Simulation summary

Crystal, Space group, Functional, Result
Ni3RhY4, Pmm2, r2SCAN meta-GGA, elastic constant C11 109 GPa; elastic constant C12 76.1 GPa; elastic constant C13 61.8 GPa; elastic constant C22 111 GPa; elastic constant C23 80.3 GPa; elastic constant C33 109 GPa
Pd7B3, P63mc, r2SCAN meta-GGA, average Bader volume of Pd 14.7 Å3; average Bader volume of B 6.9 Å3
CoGa2InO6, C2/c, r2SCAN+U, average electron effective mass 24.00 m0
BiP4O12, C2/c, HSE06 hybrid DFT, theoretical E_gap 0.74 eV
Sc3CuN, Cmcm, r2SCAN meta-GGA, product of resistivity and electron mean free path along the least favourable axis 96.1 ×10⁻¹⁶ Ω m²; transport spin polarization 2 %
Cu5Zn, C2/m, r2SCAN meta-GGA, elastic constant C11 227 GPa; elastic constant C12 137 GPa; elastic constant C13 97.0 GPa; elastic constant C22 189 GPa; elastic constant C23 136 GPa; elastic constant C33 226 GPa
BiZnO3, P-1, r2SCAN meta-GGA, density-of-states mass of conduction electrons 2.4 m0; effective DOS N_c (T = 300 K) 9.6e+19 cm^-3; energy separation to the next conduction band 0.29 eV; hole effective mass 2.3 m0; hole DOS mass m_dh 3.3 m0; valence-band effective DOS at 300 K 1.5e+20 cm^-3
Sc2Ti4Zn3N3, C2/c, r2SCAN meta-GGA, average QTAIM charge of Sc 1.60 e; average QTAIM charge of Ti 1.42 e; average QTAIM charge of Zn -1.04 e; average QTAIM charge of N -1.92 e
S8Sc3Tl4U, R-3m, r2SCAN meta-GGA, minimum Sc–S interatomic distance 2.62 angstrom; minimum U–S interatomic distance 2.75 angstrom; minimum Tl–S interatomic distance 3.15 angstrom
CoIrPd, Pmmn, r2SCAN meta-GGA, average QTAIM charge of Co 0.48 e; average QTAIM charge of Ir -0.26 e; average QTAIM charge of Pd -0.22 e
FeO8RbSe2, P321, r2SCAN+U, volumetric mass density 3.68 g/cm^3
Ca3Co4Ge4, I-43m, r2SCAN meta-GGA, magnitude of the Co quadrupole coupling constant 5.93 MHz; highest zero-field quadrupole resonance frequency of the Co nuclei 1.27 MHz; Ge-site V_zz -11.7 ×10²¹ V/m²; EFG asymmetry (Ge) 0.00; magnitude of the Ge quadrupole coupling constant 55.5 MHz; highest zero-field quadrupole resonance frequency of the Ge nuclei 9.25 MHz